At the LAK ΔSCF on r2SCAN geometries level, an O atom (neighbours Ga at 1.81 Å (which has 4 O), Ga at 1.88 Å (5 O), In at 2.10 Å (6 O); 3.45 Å from the defect) at an O vacancy holding one H (charge +1; as H on metal; the missing O was bonded to 3 In and 1 Ga; nearest metals In at 2.1 Å, In at 2.3 Å, In at 2.3 Å, Ga at 2.4 Å and Ga at 3.7 Å) in amorphous In-Ga-Zn-O (In:Ga:Zn = 3:2:1) (remark: not checked against measurements; a learned potential made the glass; without the cell's charged background, about 0.2 eV higher per unit of positive charge) shows an O 1s core-level shift (CLS) from the mean O binding energy in the pristine film of -0.83 eV.
According to PBEsol ΔSCF on r2SCAN geometries, carbon at the oxygen position next to zinc at the aluminum position in alpha-aluminum oxide (charge +1, atom: O with 1 C at 1.57 Å, 2 Al at 1.84 to 1.94 Å and 1 Zn at 2.23 Å, 1.6 Å from the defect) (remark: such values missed their lab check) has an E_B(O 1s) − E_B(O 1s, perfect crystal) of 1.35 eV.
According to r2SCAN ΔSCF on r2SCAN+rVV10 geometries, an O atom (in C2H3O2; bonded to C, and to In of the surface; one of 2 alike) of the adsorbed product of the step OH* + AcOH → OAc* + H2O on bixbyite-phase In₂O₃(111) after hydroxylation, with 3.4 OH/nm² in bridging positions (adsorbate coverage of 0.56 per nm²) (remark: not checked against measurements; the product may have lower forms) has an O 1s core-level shift (CLS) from the line of O bound to C in gas-phase AcOH of -2.04 eV, an initial-state contribution to the O 1s core-level shift relative to O bonded to C in gas-phase AcOH of -0.19 eV and an electronic relaxation part of the oxygen 1s XPS shift, referenced to O attached to C in AcOH vapour of -1.85 eV.
According to LAK ΔSCF on r2SCAN geometries, an O atom (neighbours Ga at 1.83 Å (which has 4 O), Ga at 1.85 Å (4 O), Zn at 1.97 Å (4 O)) in amorphous Ga-Zn-O with Ga:Zn = 2:1 (no defects, quench #5) (remark: not checked against measurements; a learned potential made the glass) has an O 1s core-level shift (CLS) from the mean O binding energy in the pristine film of 0.07 eV.
According to r2SCAN ΔSCF on HSE06 geometries, an O atom (bonded to 1 Fe at 2.07 Å and 3 In at 2.16 to 2.20 Å; bonded to the added Fe; 5.1 Å into the bixbyite In2O3 from the interface) at Fe on In's site with added H (charge +1; spin moment 5 μB; 3.8 Å into the bixbyite In2O3 from the interface) in a stack of a-Al₂O₃/bixbyite In₂O₃(001) (remark: atoms' shifts narrowly missed their lab check; one small model of the interface; the mean of any spin-split line) has an O 1s binding energy shift with respect to the same atom without the defect of 0.44 eV.
At the PBEsol ΔSCF on r2SCAN+rVV10 geometries level, an O atom (in OH; bonded to H, and to 3 Ti of the surface) of reacted acetic acid (split into C2H3O (on Ti) and OH (on Ti)) on Ti(0001) (clean surface) (adsorbate coverage of 0.84 per nm²) (remark: not checked against measurements; other products may be lower) shows an O 1s BE shift (adsorbate-free surface WF added, ref. O bound to H and C in AcOH gas) of -2.81 eV.
According to PBEsol ΔSCF on HSE06 geometries, an O atom (bonded to 3 Al at 1.74 to 1.91 Å; 3.6 Å from the defect's centre; 1.5 Å into the amorphous Al2O3 from the interface) at an O vacancy with added 2 F (charge 0; 0.2 Å into the amorphous Al2O3 from the interface) in a stack of amorphous Al2O3 on amorphous SiO2 (remark: atoms' shifts narrowly missed their lab check; one small model of the interface) has an O 1s BE shift (reference: mean peak position inside the amorphous Al₂O₃, defect absent) of -0.44 eV, an initial-state component of the O 1s binding-energy shift, referenced to the average peak position inside the pristine a-Al₂O₃ of -0.49 eV and an O 1s CLS, screening part (ref. mean line inside defect-free a-Al₂O₃) of 0.05 eV.
According to HSE06 ΔSCF, an O atom (bonded to 1 O at 1.45 Å and 2 Al at 1.93 to 1.99 Å; 2.8 Å from the defect's centre; 2.2 Å into the amorphous Al2O3 from the interface) at interstitial O (charge 0; 1.4 Å into the amorphous Al2O3 from the interface) in a stack of amorphous InGaZn₄O₇ capped with amorphous Al₂O₃ (remark: atoms' shifts narrowly missed their lab check; one small model of the interface; includes a wider rearrangement of the stack; atoms move off their sites) has an O 1s BE shift (reference: mean peak position inside the amorphous Al₂O₃, defect absent) of 2.25 eV.
According to PBEsol ΔSCF on r2SCAN+rVV10 geometries, an O atom (bonded to Ru; one of 3 alike) of intact adsorbed RuO4 on fluorinated wurtzite ZnO(10-10) with 11.9 F per nm² (adsorbate coverage of 0.75 per nm²) (remark: not checked against measurements; the surface is metastable, as it has a lower form; less sure, as electrons probably drifted into a level that the hole pulls down) has an O 1s core-level shift (CLS) from the line of O bound to Ru in gas-phase RuO₄ of -1.41 eV.
According to LAK ΔSCF on r2SCAN geometries, an O atom (of a hydroxyl; neighbours Zn at 2.04 Å (which has 5 O), Zn at 2.06 Å (4 O), In at 2.21 Å (5 O); H at 0.984 Å; 0.98 Å from the defect) at two interstitial H from a split H2 (charge 0; as one H on metal and a hydroxyl; the metals nearest to either H are Zn at 1.7 Å, In at 2.1 Å, Zn at 2.5 Å, Zn at 2.5 Å and In at 2.7 Å) in InGaZnO₄ (amorphous, quench rate = 270 K/ps) (remark: a learned potential made the glass) has an O 1s core-level shift (CLS) from the mean O binding energy in the pristine film of 1.63 eV.
According to r2SCAN ΔSCF, an O atom (bonded to 2 Hf at 2.00 to 2.09 Å and 1 Ti at 2.02 Å; 2.7 Å from the defect's centre; 2.0 Å into the monoclinic HfO2(010) from the electrode's outer plane) at an O vacancy (2.2 Å into the monoclinic HfO2(010) from the electrode's outer plane) in a stack of MIM structure with a monoclinic HfO₂(010) dielectric and TiN(001) electrodes (remark: atoms' shifts narrowly missed their lab check; one small model of the interface; the stack has a lower, rebuilt form; the shift's zero is unsure by a few tenths of an eV) has an O 1s XPS chemical shift relative to the average binding energy 3–5.5 Å from the metal electrode in defect-free monoclinic HfO₂(010) of -0.65 eV.
According to r2SCAN ΔSCF, an O atom (neighbours Ga at 1.85 Å (which has 4 O), Zn at 1.90 Å (4 O), Zn at 1.97 Å (4 O); 3.88 Å from the defect) at interstitial H (charge -1; as H on metal; nearest metals Ga at 1.6 Å, Ga at 2.4 Å, Zn at 3.0 Å, Zn at 3.2 Å and Zn at 3.3 Å) in amorphous Ga-Zn-O with Ga:Zn = 1:2 (remark: not checked against measurements; a learned potential made the glass; usually not the lowest form at this charge; includes a lasting rearrangement of the glass; without the cell's charged background, about 0.2 eV higher per unit of positive charge) has an O 1s core-level shift (CLS) from the mean O binding energy in the pristine film of -0.40 eV.
According to r2SCAN ΔSCF on r2SCAN+rVV10 geometries, a surface O atom (bonded to 2 La, and to Ta of the adsorbate; level with the adsorbate-free surface's top heavy atom) beside the adsorbed product of the step O-Ta(NMe2)4* + H2O → O-Ta(NMe2)3(OH)* + HNMe2 (earlier: Ta(NMe2)5 binds at O-H and loses NMe2 as HNMe2) on hydroxylated hexagonal La2O3(0001), with 10.0 OH per nm² (coverage 0.83 per nm²) (remark: its lab check passed, but had no case like this; one of several forms of this termination; the surface is metastable, as it has a lower form; the substrate's O line converged slowly; the product may have lower forms; a little less sure, as it converged slowly) has an O 1s binding energy shift relative to the substrate peak of 0.70 eV and a final-state component of the O 1s CLS (referenced to the substrate line) of 0.16 eV.
According to HSE06 ΔSCF, an O atom (bonded to 2 Si at 1.62 to 1.64 Å with an angle of 154°; 1.9 Å from the defect's centre; 1.0 Å into the amorphous SiO2 from the interface) at a Si vacancy (charge 0; 0.9 Å into the Si from the interface) in a stack of SiO₂ on (111) silicon (remark: atoms' shifts narrowly missed their lab check; one small model of the interface) has an O 1s binding energy shift with respect to the same atom without the defect of 0.14 eV.
According to PBEsol ΔSCF on r2SCAN geometries, an O atom (bonded to 2 Al at 1.84 to 1.88 Å and 2 W at 2.14 to 2.23 Å; 2.8 Å from the defect's centre; 1.7 Å into the amorphous Al2O3 from the electrode's outer plane) at H on O's site (1.5 Å into the amorphous Al2O3 from the electrode's outer plane) in a stack of amorphous Al2O3 between W(110) electrodes with 6.2 more O per nm² (remark: atoms' shifts narrowly missed their lab check; one small model of the interface; the stack has a lower, rebuilt form; includes a wider rearrangement of the stack; atoms move off their sites; the shift's zero is unsure by a few tenths of an eV) has a shift in the oxygen 1s core-electron binding energy from its mean between 3 and 5.5 Å from the metal in defect-free amorphous Al₂O₃ of -0.46 eV, an initial-state term of ΔE_B(O 1s) relative to the mean E_B at 3–5.5 Å from the metal in defect-free amorphous Al₂O₃ of 0.72 eV and a final-state (screening) contribution to the O 1s binding-energy shift with respect to the mean peak position 3–5.5 Å from the metal in amorphous Al₂O₃ without the defect of -1.18 eV.
According to HSE06 ΔSCF on r2SCAN geometries, fluorine at the oxygen position next to an oxygen monovacancy in ZrSiO₄ (zirconium orthosilicate) [I4₁/amd] (charge +3, atom: O with 2 Si at 1.69 to 1.72 Å and 2 Zr at 2.38 to 2.53 Å, 1.7 Å from the defect) (remark: such values missed their lab check) has an E_B(O 1s) − E_B(O 1s, perfect crystal) of 2.96 eV.
According to PBEsol ΔSCF on HSE06 geometries, an O atom (bonded to 1 Si at 1.65 Å and 2 Ga at 1.96 to 2.11 Å; 0.1 Å into the amorphous SiO2 from the interface) in a stack of amorphous SiO2 on β-Ga2O3(001) (remark: atoms' shifts narrowly missed their lab check; one small model of the interface; includes this model's interface dipole) has an E_B(O 1s) − mean E_B(O 1s, β-Ga₂O₃ interior) of 0.70 eV, an initial-state part of the O 1s shift (relative to the mean line inside the β-Ga2O3) of 0.38 eV and a final-state (screening) part of the O 1s shift (relative to the mean line inside the β-Ga2O3) of 0.32 eV.
According to LAK ΔSCF on r2SCAN geometries, an O atom (neighbours Zn at 1.94 Å (which has 3 O), Zn at 1.97 Å (3 O), Zn at 2.01 Å (4 O), Zn at 2.06 Å (4 O); 3.24 Å from the defect) at an O vacancy (charge 0; the missing O was bonded to 2 In and 2 Zn; nearest metals In at 1.3 Å, Zn at 2.1 Å, In at 2.4 Å, Zn at 3.1 Å and Zn at 3.1 Å) in amorphous In-Ga-Zn oxide (In:Ga:Zn = 2:1:3) (remark: not checked against measurements; a learned potential made the glass) has an O 1s core-level shift (CLS) from the mean O binding energy in the pristine film of 0.37 eV.
At the PBEsol ΔSCF on HSE06 geometries level, an O atom (bonded to 3 Zr at 1.99 to 2.64 Å; 1.6 Å from the defect's centre; 3.4 Å into the amorphous ZrO2 from the interface) at an O vacancy (charge +2; 4.2 Å into the amorphous ZrO2 from the interface) in a stack of amorphous ZrO2 on amorphous Al2O3 (remark: atoms' shifts narrowly missed their lab check; one small model of the interface; includes a wider rearrangement of the stack; atoms move off their sites) shows an O 1s binding energy shift with respect to the same atom without the defect of 0.08 eV, an initial-state contribution to the O 1s core-level shift relative to the same atom without the defect of 0.27 eV and a contribution of final-state screening to the oxygen 1s XPS shift compared with the same atom without the defect of -0.19 eV.
At the r2SCAN ΔSCF level, an O atom (neighbours Ga at 2.00 Å (which has 4 O), In at 2.15 Å (5 O), In at 2.24 Å (6 O), In at 2.39 Å (6 O); 2.19 Å from the defect) at an O vacancy (charge +2; the missing O was bonded to 1 In and 3 Ga; nearest metals Ga at 2.2 Å, Ga at 2.3 Å, Ga at 2.3 Å, In at 2.7 Å and Ga at 3.0 Å) in amorphous In-Ga-O with In:Ga = 1:1 (remark: not checked against measurements; a learned potential made the glass; without the cell's charged background, about 0.2 eV higher per unit of positive charge) shows an O 1s core-level shift (CLS) from the mean O binding energy in the pristine film of 0.22 eV.
According to LAK ΔSCF on r2SCAN geometries, an O atom (bonded to 1 Ti at 1.91 Å and 2 Zr at 2.01 to 2.13 Å; 2.5 Å from the defect's centre; 1.9 Å into the orthorhombic Hf0.5Zr0.5O2 from the electrode's outer plane that the polarization points away from) at interstitial O (1.5 Å into the orthorhombic Hf0.5Zr0.5O2 from the electrode's outer plane that the polarization points away from) in a stack of orthorhombic Hf0.5Zr0.5O2 between TiN(111) electrodes with 5.6 more O per nm² (remark: atoms' shifts narrowly missed their lab check; one small model of the interface; the oxide has a head-to-head domain wall; includes a wider rearrangement of the stack; atoms move off their sites) has an O 1s binding energy shift with respect to the same atom without the defect of -0.92 eV.
According to PBEsol ΔSCF on HSE06 geometries, an O atom (bonded to 2 Si at 1.63 to 1.64 Å with an angle of 157°; 2.2 Å from the defect's centre; 3.5 Å into the amorphous SiO2 from the interface) at an O vacancy (charge 0; 2.6 Å into the amorphous SiO2 from the interface) in a stack of heterostructure of SiO₂ on 4H-SiC with (1-100) substrate orientation (remark: atoms' shifts narrowly missed their lab check; one small model of the interface) has an O 1s BE shift (reference: mean peak position inside the amorphous SiO₂, defect absent) of -0.27 eV, an initial-state component of the O 1s binding-energy shift, referenced to the average peak position inside the pristine a-SiO₂ of 0.05 eV and an O 1s CLS, screening part (ref. mean line inside defect-free a-SiO₂) of -0.32 eV.
At the HSE06 ΔSCF on r2SCAN geometries level, Si on Hf's site next to interstitial H in HfSiO4 [I41/amd] (charge +1, atom: O with 1 H at 1.00 Å, 1 Si at 1.66 Å and 1 Hf at 2.38 Å, 1.0 Å from the defect) (remark: such values missed their lab check) shows an E_B(O 1s) − E_B(O 1s, perfect crystal) of 1.73 eV.
At the r2SCAN ΔSCF level, an O atom (neighbours In at 2.05 Å (which has 5 O), In at 2.15 Å (6 O), In at 2.22 Å (6 O); 2.71 Å from the defect) at interstitial H (charge -1; as H on metal; nearest metals In at 1.8 Å, Zn at 2.2 Å, In at 2.8 Å, In at 3.2 Å and In at 3.2 Å) in amorphous In-Ga-Zn-O (In:Ga:Zn = 10:1:1) (remark: not checked against measurements; a learned potential made the glass; usually not the lowest form at this charge; includes a lasting rearrangement of the glass; without the cell's charged background, about 0.2 eV higher per unit of positive charge) shows an O 1s core-level shift (CLS) from the mean O binding energy in the pristine film of -0.66 eV.
At the r2SCAN ΔSCF level, an O atom (neighbours Ga at 1.86 Å (which has 3 O), Zn at 1.94 Å (4 O), In at 2.05 Å (6 O); 3.19 Å from the defect) at an O vacancy holding one H (charge -1; as H on metal; the missing O was bonded to 1 Ga and 2 Zn; nearest metals Zn at 1.4 Å, Ga at 1.8 Å, Zn at 2.0 Å, Zn at 3.4 Å and In at 3.6 Å) in amorphous In-Ga-Zn oxide (In:Ga:Zn = 1:1:4) (remark: not checked against measurements; a learned potential made the glass; it may ionize in a larger cell; metals trap two of the electrons, and in HSE06 such forms are almost never as stable as charge +1; without the cell's charged background, about 0.2 eV higher per unit of positive charge) shows an O 1s core-level shift (CLS) from the mean O binding energy in the pristine film of -0.82 eV.
According to HSE06 ΔSCF on r2SCAN+rVV10 geometries, an O atom (in C2F3O2; bonded to C; accepting an H bond from O) of the adsorbed product of the step OH* + CF3COOH → O2CCF3* + H2O on hydroxylated rutile SnO₂(110) with 4.7 terminal and 4.7 bridging OH per nm² (adsorbate coverage of 0.78 per nm²) (remark: not checked against measurements; the product may have lower forms) has an O 1s core-level shift (CLS) from the line of O bound to C in gas-phase CF₃COOH of -2.08 eV.
According to RPBE ΔSCF on r2SCAN+rVV10 geometries, an O atom (bonded to Mo, and to Ti of the surface) of intact adsorbed MoOCl4 on bare TiN(100) (coverage 0.86 per nm²) (remark: not checked against measurements; partly dissociated, with a bond stretched by over 18%; may be in another magnetic state) has an O 1s BE shift (after adding the work function of the surface without adsorbates, reference: O attached to Mo in MoOCl₄ vapor) of -6.99 eV.
According to RPBE ΔSCF on r2SCAN+rVV10 geometries, an O atom (bonded to C, and to 3 Mo of the surface) of intact adsorbed 2,2,6,6-tetramethyl-3,5-heptanedione (enol) on Mo(110) (clean surface) (adsorbate coverage of 0.65 per nm²) (remark: not checked against measurements) has a core-level O 1s binding-energy shift (relative to O bonded to C in gaseous Hthd, after adding the adsorbate-free surface's work function) of -0.86 eV.
At the HSE06 ΔSCF level, an O atom (bonded to 3 Al at 1.75 to 1.89 Å; 1.9 Å from the defect's centre; 3.0 Å into the amorphous Al2O3 from the interface at the Ga face (0001) of Al0.25Ga0.75N) at an O vacancy (charge +2; 2.7 Å into the amorphous Al2O3 from the interface at the Ga face (0001) of Al0.25Ga0.75N) in a stack of Al₂O₃ layer on the (0001) surface of Al₀.₂₅Ga₀.₇₅N (remark: atoms' shifts narrowly missed their lab check; one small model of the interface; the glass has partly ordered) shows an O 1s binding energy shift with respect to the same atom without the defect of 1.85 eV.
At the HSE06 ΔSCF on r2SCAN geometries level, an O atom (neighbours Zn at 2.03 Å (which has 4 O), Zn at 2.03 Å (4 O), In at 2.12 Å (5 O), In at 2.21 Å (5 O)) in amorphous In-Zn-O with In:Zn = 1:1 (no defects, quench #7) (remark: not checked against measurements; a learned potential made the glass) shows an O 1s core-level shift (CLS) from the mean O binding energy in the pristine film of 0.39 eV.
At the r2SCAN ΔSCF level, an O atom (bonded to 2 Hf at 1.96 to 1.98 Å with an angle of 107°; 2.3 Å from the defect's centre; 3.4 Å into the monoclinic HfO2(001) from the electrode's outer plane) at an O vacancy (2.1 Å into the monoclinic HfO2(001) from the electrode's outer plane) in a stack of m-HfO₂(001) between two TaC(001) contacts (remark: atoms' shifts narrowly missed their lab check; one small model of the interface; the stack has a lower, rebuilt form; atoms move off their sites) shows an O 1s binding energy shift with respect to the same atom without the defect of -0.73 eV.
At the HSE06 ΔSCF on r2SCAN geometries level, Be on Si's site next to interstitial O in 4H-SiC [P63mc] (4H polytype, charge -2, on the Si site with 4 C at 1.89 to 1.90 Å, atom: O with 1 C at 1.43 Å, 1 Be at 1.53 Å and 1 Si at 1.82 Å, part of the defect) (remark: such values missed their lab check) shows a ΔE_B(O 1s) relative to O_C (q = +2) of -4.07 eV.